DFT results

Within r²SCAN+rVV10, monolayer ZrNCl on Ga(010) is found to have an E_vac(with sheet) − E_vac(without sheet) of 0.226 eV.